DFT results

KNaNbOF₅ [P4/nmm] was studied in r²SCAN, where its stiffness coefficient c11 equals 51.3 GPa, its stiffness coefficient c12 equals 28.9 GPa, its stiffness coefficient c13 equals 21.2 GPa, its stiffness coefficient c33 equals 69.0 GPa, its stiffness coefficient c44 equals 6.8 GPa and its stiffness coefficient c66 equals 31.0 GPa. NH₄GdP₄O₁₂ [C2/c] was studied in r²SCAN, where its DOS effective mass md* of the conduction band equals 50 mₑ, its effective density of states in the conduction band at room temperature equals 8.8e+21 per cm³, its energy of the next same-spin conduction band above the lowest conduction band equals 0.00 eV, its energy of the opposite-spin conduction band minimum above the CBM equals 1.18 eV, its valence-band hole effective mass equals 11 mₑ and its density-of-states mass md* for holes equals 13 mₑ. matlockite-type barium hydride bromide was studied in HSE06, where its calculated minimum vertical gap between the valence and conduction bands equals 4.10 eV and its calculated Eg^SOC equals 4.08 eV. Ti₃Ir₂Sn₃ [P6̄2m] was studied in r²SCAN, where its stiffness coefficient c11 equals 241 GPa, its stiffness coefficient c12 equals 115 GPa, its stiffness coefficient c13 equals 88.7 GPa, its stiffness coefficient c33 equals 277 GPa and its stiffness coefficient c44 equals 69.8 GPa. Mg8Ir [I4/mmm] was studied in r²SCAN, where its 5d-projected local density of states at the Fermi level per eV per iridium atom equals 0.39. GaMoO₄F [P4/nmm] was studied in r²SCAN, where its effective mass of electrons equals 1.70 mₑ. PbBi₂O₆ [P4₂/mnm] was studied in r²SCAN, where its wavelength of the reflectance dip equals 610 nm and its reflectance R(λ_dip) equals 13 %. Cr₂IrB₂ [Immm] was studied in r²SCAN, where its ε1 at 633 nm equals 8.2 and its imaginary permittivity ε″ at 633 nm equals 24. La4Sn2O [P21/m] was studied in r²SCAN, where its saturation magnetisation μ_0M_s equals 0.10 T and its Fermi-level spin polarization equals 47 %. Within r²SCAN, ThCr2Si2-type ScCo₂Si₂ is found to have an unscreened free-carrier plasma energy ħω_p of 4.13 eV, a lowest unscreened intraband plasma energy over electric-field directions of 3.53 eV, an energy of the lowest plasmon mode of 19.14 eV, a negative of the ratio of the real to the imaginary part of the permittivity at 633 nm of 0.29, a total solar absorptance of an opaque surface of 45 % and a luminous transmittance T_lum for a 10 nm thin film of 40 %. Y₃RuGa [Fmmm] was studied in r²SCAN, where its mean Bader charge on yttrium atoms equals 1.37 e, its mean Bader charge on ruthenium atoms equals -2.40 e and its mean Bader charge on gallium atoms equals -1.70 e. Within r²SCAN, vanadium monoboride (VB) [I4₁/amd] is found to have a C_abs/V of a small sphere in water (400–700 nm) of 12 μm²/μm³ and a C_abs/V of a small sphere in water (700–1350 nm) of 4.9 μm²/μm³. Mo12NiAl3 [Pmmm] was studied in r²SCAN, where its mean imaginary dielectric constant ε₂ due to interband transitions at wavelengths of 800 to 2500 nm equals 68. potassium hexachlorotungstate(V) (KWCl₆) [C2/c] was studied in r2SCAN+U+rVV10 shifted to the HSE06 gap, where its calculated onset–gap separation (E_onset − E_gap) equals 0.12 eV, its direct absorption onset at α = 10 μm⁻¹ equals 2.39 eV, its 589 nm absorption coefficient due to k-conserving transitions equals 0.57 per μm and its maximum theoretical PV efficiency for a 0.5-micrometer-thick absorber (direct absorption only) equals 18.4 %. Sr₂IrGa₆ [P3̄m1] was studied in r²SCAN, where its ε2 at 0.5 eV excluding the intraband (Drude) term equals 71, its ε2 at 0.75 eV excluding the intraband (Drude) term equals 53, its ε2 at 1 eV excluding the intraband (Drude) term equals 49, its ε2 at 1.25 eV excluding the intraband (Drude) term equals 49, its ε2 at 1.5 eV excluding the intraband (Drude) term equals 38 and its ε2 at 2 eV excluding the intraband (Drude) term equals 19. Within r2SCAN+U, K₃Cu₂FeCl₉ [C2/m] is found to have a formation enthalpy of -1.42 eV atom⁻¹. Sr₃Ru₄Sn₄ [I4̄3m] was studied in r²SCAN, where its mean Bader charge on strontium atoms equals 1.36 e, its mean Bader charge on ruthenium atoms equals -0.69 e and its mean Bader charge on tin atoms equals -0.33 e. Within r²SCAN, YbBO2(OH) [P21/c] is found to have a C_abs/V of a small sphere in water (400–700 nm) of 10 μm²/μm³ and a C_abs/V of a small sphere in water (700–1350 nm) of 2.7 μm²/μm³. SrCaRh₂Zn [Imm2] was studied in r²SCAN, where its C_abs/V of a small sphere in water (400–700 nm) equals 19 μm²/μm³ and its C_abs/V of a small sphere in water (700–1350 nm) equals 6.7 μm²/μm³. Sr₂MgCu₃As₄ [P4̄m2] was studied in r²SCAN, where its C_abs/V of a small sphere in water (400–700 nm) equals 11 μm²/μm³ and its C_abs/V of a small sphere in water (700–1350 nm) equals 12 μm²/μm³. Within r2SCAN+rVV10, C₁₁H₁₁Br₂N₂Sb [P2₁/m] is found to have a bulk/shear modulus ratio of 2.34, a longitudinal sound velocity vL of 2.88 km s⁻¹, a vt of 1.50 km s⁻¹, an average acoustic velocity of 1.68 km s⁻¹, a Debye temperature of 220 K and a lower limit of lattice thermal conductivity of 0.63 W/mK. Within r²SCAN, ZrVRh₆ [P4/mmm] is found to have a V NQCC (absolute value) of 0.393 MHz and a maximum vanadium nuclear quadrupole resonance (NQR) frequency of 0.084 MHz. Nd4MnOSe6 [P63mc] was studied in r²SCAN, where its nearest-neighbour Nd–O distance equals 2.35 Å, its nearest-neighbour Mn–Se distance equals 2.65 Å and its nearest-neighbour Nd–Se distance equals 2.92 Å. Within HSE06, Ti₂PdPtSn₂ [Pm] is found to have a calculated minimum vertical gap between the valence and conduction bands of 0.98 eV, a calculated Eg^SOC of 0.88 eV and a calculated lowest direct bandgap including spin-orbit interaction of 0.95 eV. Within r²SCAN, CaLa2Al9 [R-3m] (remark: metallic, and in good metals electrons carry most of the heat) is found to have a bulk/shear modulus ratio of 2.20, a longitudinal sound velocity vL of 5.46 km s⁻¹, a vt of 2.90 km s⁻¹, an average acoustic velocity of 3.24 km s⁻¹, a Debye temperature of 350 K and a lower limit of lattice thermal conductivity of 0.82 W/mK. Within r2SCAN+rVV10, LiReBr₆ [C2/m] is found to have a magnetic moment per atom of 0.25 μB/atom. C₁₂H₁₃N₃O₄ [Cc] was studied in r2SCAN+rVV10, where its volume per atom equals 9.2 Å^3/atom. Within r2SCAN+rVV10, stannite-type Cu₂ZnSiTe₄ is found to have a 3d orbital population per Cu atom (occupied states) of 9.8, a copper 3d band centre (filled states only, valence band top at zero) of -2.50 eV, a 3d orbital population per Zn atom (occupied states) of 10, a zinc 3d band centre (filled states only, valence band top at zero) of -7.65 eV, a 3p orbital population per Si atom (occupied states) of 2.5 and a 5s orbital population per Te atom (occupied states) of 1.8. Within r²SCAN, Pd₇Ag [Fm3̄m] is found to have a saturation magnetisation μ_0M_s of 0.19 T and a Fermi-level spin polarization of -36 %. Within r2SCAN+U shifted to the HSE06 gap, La₄Mn₅Si₄O₂₂ [C2/m] is found to have a refractive index at 589 nm nearly normal to the ab plane of 2.04, a refractive index at 589 nm for light polarized at 7° to a of 2.10 and a refractive index n along [010] at λ = 589 nm of 2.15. Y₃Ru₂Tl [P4/mmm] was studied in r²SCAN, where its nearest-neighbour Y–Ru distance equals 2.91 Å and its nearest-neighbour Y–Tl distance equals 3.32 Å. Within r2SCAN+rVV10 shifted to the HSE06 gap, C6H12N4OS [P-1] is found to have a refractive index at 589 nm for light polarized at 34° to b of 1.57, a refractive index at 589 nm for light polarized at 51° to a of 1.80 and a n(589 nm) at 33° from c of 2.37.